Simulation summary

orthorhombic Cu2GaNi3 (Cmmm) by r2SCAN+rVV10 => formation energy -0.15 eV per atom
triclinic Ag2BaSSiTe3 (P1), Bi substituting for Te (site 3 of 3), 8.33% Bi-doped by r2SCAN50 => theoretical gap between filled and empty levels 2.706 eV, net spin moment of the cell 1 μB, largest spin moment on one atom 0.292 μB
trigonal O2PbS2SrZn2 (P3m1), two-dimensional (2D) nanosheet, 1-layer slab by HSE06+BSE => binding energy of the lowest direct exciton 0.537 eV
SrPdIn4 (P21/m), (100) surface, 8.8 Å film by r²SCAN => mean distance to the nearest neighbour 2.860 Å, distance between the film's outermost nuclei 7.641 Å, shortest distance between two atoms 2.680 Å
cubic Ac3La (Pm-3m) by r²SCAN => transverse speed of sound in a polycrystal 1.111 km/s, elastic Debye temperature 105.0 K
monoclinic CaCu2Mg2(001) slab (C2/m), film 10.0 angstroms in thickness by HSE06 => density of states within about 0.2 eV of the Fermi level 0.388 states/eV per atom
rhombohedral ordered InP0.5As0.5 (R3m), S substituting for P (site 1 of 4), 1 out of 12 by LDA (remark: doubtful: it includes the strain energy of another functional's geometry) => substitution energy -0.15 eV
monoclinic BaO6W2 (C2/m) by LDA (remark: doubtful: it includes the strain energy of another functional's geometry) => formation energy -2.66 eV per atom